Computed values

- ordered Hf0.5Zr0.5O2 [No. 7], Ga_Hf center, M_tot = 1 μ_B at q = -2, M_tot = 0 μ_B at q = -3: HISS (remark: one charge is never the lowest (negative U); the same atoms are lower as another defect) generalised configuration coordinate offset ΔQ between the -2 and -3 charge states 3.07 amu^½ Å, largest shift in atomic position between the relaxed -2 and -3 charge states 0.28 Å
- zircon-type HfSiO4, v_Hf center, M_tot = 0 μ_B at q = 0, M_tot = 1 μ_B at q = -1: DD-r2SCAN (remark: one charge is never the lowest (negative U)) generalised configuration coordinate offset ΔQ between the 0 and -1 charge states 6.23 amu^½ Å, largest shift in atomic position between the relaxed 0 and -1 charge states 0.88 Å
- Si, N_i-S_Si associate, M_tot = 0 μ_B at q = +1, M_tot = 1 μ_B at q = 0: r²SCAN (remark: depends on the cell's size) generalised configuration coordinate offset ΔQ between the +1 and 0 charge states 0.48 amu^½ Å, largest shift in atomic position between the relaxed +1 and 0 charge states 0.03 Å
- alpha-Al2O3, Au_i center, spin state with total moment 0 μB for defect charge +1 and 1 μB for defect charge 0, metastable form of the defect at charge 0: r²SCAN (remark: one charge is never the lowest (negative U); it has rearranged away from the named sites) generalised configuration coordinate offset ΔQ between the +1 and 0 charge states 4.63 amu^½ Å, largest shift in atomic position between the relaxed +1 and 0 charge states 0.43 Å